First-principles data

| formula | symmetry | system | functional | result |
|---|---|---|---|---|
| AsRu$_2$ | #62 | - | r²SCAN+rVV10 | net magnetization 0.00 μ_B/atom |
| B$_2$Fe$_2$Th | #180 | - | DFT-r2SCAN | E$_f$ -0.23 eV/atom |
| AlAs$_3$In$_2$ | #119 | - | r²SCAN+rVV10 | E$_f$ -0.43 eV/atom |
| Ba$_2$Se$_3$Zn | #62 | no spin | DFT-r2SCAN | cell volume per atom 30.2 Å3/atom |
| As$_2$BeMn$_6$Nb$_6$Si$_3$ | #174 | - | DFT-r2SCAN | E$_f$ -0.53 eV/atom |
| HLaO$_2$ | #11 | (10$\bar{2}$)-oriented surface | DFT-r2SCAN | surface energy 0.56 J/m2 |
| ZnBe4Te5 | C2 | - | r²SCAN+rVV10 | crystal density 5.23 g/cc; formation energy ΔE$_{cp}$ relative to the most competing phases 9 meV atom⁻¹; cohesive energy per atom 3.44 eV/atom |
| SrHfS4 | P42/mmc | - | DFT-HSE06 | computed smallest valence-to-conduction band separation at the same k-point 1.07 eV |